Simulation summary

Compound; Space group; Case; Method; Remark; Result
monoclinic ordered Mo₀.₇₅W₀.₂₅Pt₂; C2/m; -; PET-OMAD-S (machine-learned potential); -; "Voigt–Reuss–Hill shear modulus 132.3 GPa; Young's modulus (Voigt–Reuss–Hill average) 344.1 GPa; highest phonon frequency at q = 0 for the cell used in the calculation 212.3 cm⁻¹; excess enthalpy over a mechanical mixture of Immm WPt₂ and Immm MoPt₂ -0.066 meV/atom; Poisson's ratio ν_H in the Hill approximation 0.301; isotropic aggregate V_P 4.956 km/s"
tetragonal TiCoPtAl; I4̄m2; Hf_Ti center, on 1 of 8 sublattice sites; r²SCAN; doubtful: the average over energy may be far from the value at the Fermi level itself, and can even change the other way; DOS near E_F (about ±0.4 eV) 0.510 states/eV per atom
cubic Sc₆In₂N; Fm3̄m; (111) facet, thickness t = 15.4 Å; r2SCAN+SOC; -; DOS near E_F (about ±0.2 eV) 1.024 states/eV per atom
tetragonal Pd₃AgCu₂; P4/mmm; neutral Va_Pd center (8-fold site), 24 atoms/cell; PBEsol; doubtful; DOS near E_F (about ±0.4 eV) 0.957 states/eV per atom